HSE06 + Boltzmann transport with a constant mean free path predicts that CaPtAs (I41md) (r2SCAN structure) (remark: the same calculation in r2SCAN missed its lab check; a component's sign depends on the scattering that is assumed; so anisotropic that a polycrystal's value can lie far from the mean) has an ordinary weak-field Hall coefficient at 295 K (negative if electron-like) (field along a) of 5.33 ×10⁻¹⁰ m³/C, an ordinary weak-field Hall coefficient at 295 K (negative if electron-like) (field along c) of 1.51 ×10⁻¹⁰ m³/C and an ordinary weak-field Hall coefficient at 295 K (negative if electron-like) (averaged over directions) of 4.05 ×10⁻¹⁰ m³/C.
r2SCAN + Boltzmann transport with a constant mean free path gives TiGeSb (P4/nmm, tetragonal) (relaxed using the r2SCAN functional) (remark: this method missed its lab check; a component's sign depends on the scattering that is assumed; so anisotropic that a polycrystal's value can lie far from the mean) an ordinary weak-field Hall coefficient at 295 K (negative if electron-like) (field along a) of 3.08 ×10⁻¹⁰ m³/C, an ordinary weak-field Hall coefficient at 295 K (negative if electron-like) (field along c) of 3.50 ×10⁻¹⁰ m³/C and an ordinary weak-field Hall coefficient at 295 K (negative if electron-like) (averaged over directions) of 3.22 ×10⁻¹⁰ m³/C.
HSE06 + Boltzmann transport with a constant relaxation time predicts that intermetallic ZrSn2 (Fddd, orthorhombic) (r²SCAN geometry, a < b < c setting) (remark: the same calculation in r2SCAN missed its lab check on Hall coefficients for a constant mean free path; the mean Hall coefficient's sign depends on the scattering that is assumed) has an ordinary weak-field Hall coefficient at 295 K (negative if electron-like) (field along a) of -0.954 ×10⁻¹⁰ m³/C, an ordinary weak-field Hall coefficient at 295 K (negative if electron-like) (field along b) of -1.52 ×10⁻¹⁰ m³/C, an ordinary weak-field Hall coefficient at 295 K (negative if electron-like) (field along c) of -1.83 ×10⁻¹⁰ m³/C and an ordinary weak-field Hall coefficient at 295 K (negative if electron-like) (averaged over directions) of -1.43 ×10⁻¹⁰ m³/C.
PBEsol + Boltzmann transport with a constant mean free path predicts that ScAu2In (Fm-3m) (r2SCAN structure) (remark: the same calculation in r2SCAN missed its lab check; the mean Hall coefficient's sign depends on the scattering that is assumed) has an ordinary weak-field Hall coefficient at 295 K (negative if electron-like) of 1.08 ×10⁻¹⁰ m³/C.